DFT results

When GdRu2Si2 [I4/mmm] is calculated with DFT-PBEsol, the electron-phonon mass enhancement parameter λ of minority-spin carriers is 0.29 and the minority-spin transport electron-phonon coupling constant is 0.30.

When Pd8In2S [P4/mmm] is calculated with DFT-r2SCAN, the λ is 0.23, the share of the total EPC constant due to the three lowest-frequency phonon branches is 24 %, the superconducting transition temperature is 0.00 K, the anisotropic T_c is 0.00 K, the phonon-enhanced Sommerfeld coefficient is 9.8 mJ/(K² mol of formula units) and the N(E_F) for both spins is 0.31 per eV per atom.

We ran DFT-r2SCAN on ZrRh [Pnma] and found that its λ is 0.27, its share of the total EPC constant due to the three lowest-frequency phonon branches is 25 %, its superconducting transition temperature is 0.00 K, its anisotropic T_c is 0.00 K, its phonon-enhanced Sommerfeld coefficient is 2.2 mJ/(K² mol of formula units) and its N(E_F) for both spins is 0.37 per eV per atom. When ZrRh (phase not stated) is measured, the superconducting temperature is 2.7 K.

We ran DFT-r2SCAN on Zr2AlC [R-3m] and found that its λ is 0.37, its share of the total EPC constant due to the three lowest-frequency phonon branches is 59 %, its superconducting transition temperature is 0.13 K, its anisotropic T_c is 0.31 K, its superconducting transition temperature from the McMillan formula is 0.16 K and its Allen–Dynes T_c is 0.17 K.

When BaPdSn3 [I4mm] is calculated with DFT-r2SCAN, the λ is 0.36, the share of the total EPC constant due to the three lowest-frequency phonon branches is 30 %, the superconducting transition temperature is 0.00 K, the anisotropic T_c is 0.00 K, the phonon-enhanced Sommerfeld coefficient is 5.4 mJ/(K² mol of formula units) and the N(E_F) for both spins is 0.34 per eV per atom.

When ErZn12 [I4/mmm] is calculated with DFT-r2SCAN, the λ is 0.29, the share of the total EPC constant due to the three lowest-frequency phonon branches is 20 %, the T_c (superconducting, no 4f moments) is 0.00 K, the superconducting transition temperature from an anisotropic calculation without 4f moments is 0.00 K, the phonon-enhanced Sommerfeld coefficient is 6.7 mJ/(K² mol of formula units) and the N(E_F) for both spins is 0.17 per eV per atom.

When Hf2Pd [I4/mmm] is calculated with PBEsol+SOC, the λ is 0.33, the share of the total EPC constant due to the three lowest-frequency phonon branches is 54 %, the superconducting transition temperature is 0.00 K, the anisotropic T_c is 0.00 K, the phonon-enhanced Sommerfeld coefficient is 5.3 mJ/(K² mol of formula units) and the N(E_F) for both spins is 0.56 per eV per atom.

When dihafnium silicide (Hf2Si) [I4/mcm] is calculated with DFT-r2SCAN, the λ is 0.25, the share of the total EPC constant due to the three lowest-frequency phonon branches is 15 %, the superconducting transition temperature is 0.00 K, the anisotropic T_c is 0.00 K, the phonon-enhanced Sommerfeld coefficient is 3.6 mJ/(K² mol of formula units) and the N(E_F) for both spins is 0.41 per eV per atom.

We ran DFT-r2SCAN on BaMg6Ag4 [P-6m2] and found that its λ is 0.47, its share of the total EPC constant due to the three lowest-frequency phonon branches is 30 %, its superconducting transition temperature is 0.49 K, its anisotropic T_c is 0.53 K, its superconducting transition temperature from the McMillan formula is 0.63 K and its Allen–Dynes T_c is 0.64 K.

When SrAu4Cd2 [I4/mmm] is calculated with DFT-r2SCAN, the λ is 0.33, the share of the total EPC constant due to the three lowest-frequency phonon branches is 26 %, the superconducting transition temperature is 0.00 K, the anisotropic T_c is 0.00 K, the phonon-enhanced Sommerfeld coefficient is 5.7 mJ/(K² mol of formula units) and the N(E_F) for both spins is 0.26 per eV per atom.

We ran DFT-r2SCAN on ErPd3S4 [Pm-3n] and found that its λ is 0.61, its share of the total EPC constant due to the three lowest-frequency phonon branches is 7 %, its T_c (superconducting, no 4f moments) is 2.2 K, its superconducting transition temperature from an anisotropic calculation without 4f moments is 2.5 K, its superconducting transition temperature from the McMillan equation without 4f moments is 2.5 K and its Allen-Dynes superconducting critical temperature in the absence of 4f moments is 2.6 K.

When Pt6CuGa [Fm-3m] is calculated with DFT-r2SCAN, the λ is 0.69, the share of the total EPC constant due to the three lowest-frequency phonon branches is 27 %, the superconducting transition temperature is 2.8 K, the anisotropic T_c is 3.5 K, the superconducting transition temperature from the McMillan formula is 3.0 K and the Allen–Dynes T_c is 3.1 K.

We ran PBEsol+SOC on BaPtAs2 [Cmcm] and found that its λ is 0.51, its share of the total EPC constant due to the three lowest-frequency phonon branches is 17 %, its superconducting transition temperature is 0.95 K, its anisotropic T_c is 1.1 K, its superconducting transition temperature from the McMillan formula is 1.1 K and its Allen–Dynes T_c is 1.1 K.

We ran DFT-r2SCAN on La6Sn3O2 [I4/mmm] and found that its λ is 0.39, its share of the total EPC constant due to the three lowest-frequency phonon branches is 11 %, its superconducting transition temperature is 0.19 K, its anisotropic T_c is 0.27 K, its superconducting transition temperature from the McMillan formula is 0.22 K and its Allen–Dynes T_c is 0.22 K.

We ran DFT-r2SCAN on Tm2Pd2Pb [P4/mbm] and found that its λ is 0.40, its share of the total EPC constant due to the three lowest-frequency phonon branches is 22 %, its T_c (superconducting, no 4f moments) is 0.16 K, its superconducting transition temperature from an anisotropic calculation without 4f moments is 0.23 K, its superconducting transition temperature from the McMillan equation without 4f moments is 0.19 K and its Allen-Dynes superconducting critical temperature in the absence of 4f moments is 0.19 K.

When Fe3Ir4 [I4/mmm] is calculated with DFT-PBEsol, the electron-phonon mass enhancement parameter λ of minority-spin carriers is 1.08 and the minority-spin transport electron-phonon coupling constant is 1.01.